Calculated properties

Within r2SCAN+rVV10, the Mg3ZnSe4 (110) surface (Pmn21) is found to have a surface energy γ of 0.56 J/m².
the Hf7WO16 (001) surface (P1) was studied in r²SCAN (remark: may be polar), where its surface energy γ equals 1.47 J/m².
the Ba5Pd3 (150) surface (C2/m) was studied in r²SCAN (remark: perhaps lowered by a distortion), where its surface energy γ equals 0.42 J/m².
Within r²SCAN, the Ni9GaB8 (201) surface (Cmcm) (no spin) is found to have a surface energy γ of 2.15 J/m².
Within r2SCAN+rVV10, the AuIn2 (331) surface (Fm-3m) is found to have a surface energy γ of 0.88 J/m².
Within r²SCAN, the (10-10) surface of La7Pd3 (P63mc) is found to have a surface energy γ of 0.85 J/m².
the Li7Mo12S16 (001) surface (P1) was studied in r²SCAN, where its surface energy γ equals 0.44 J/m².
the BaCu3Si2 (100) surface (C2/m) was studied in r²SCAN, where its surface energy γ equals 0.82 J/m².
The (110) surface of Li2BrCl (P4/mmm) was studied in r²SCAN, where its surface energy γ equals 0.15 J/m².
the Ni15ZnSi24 (10-13) surface (P3m1) (no spin) was studied in r²SCAN, where its surface energy γ equals 1.61 J/m².
the Rb16Hg7TiF32 (110) surface (P4/mmm) was studied in r²SCAN, where its surface energy γ equals 0.12 J/m².
The (310) surface of RuNbO4 (I41md) was studied in r2SCAN+rVV10, where its surface energy γ equals 1.69 J/m².